| formula | method | remark | energy difference between substitutional F and the most stable state of F there [eV] | interstitial fluorine energy relative to the most stable fluorine state there [eV] |
|---|---|---|---|---|
| fluorine diffusion in bulk body-centered cubic tungsten | GGA-PBEsol | the same calculation in r2SCAN missed its lab check | 0.00 | 0.68 |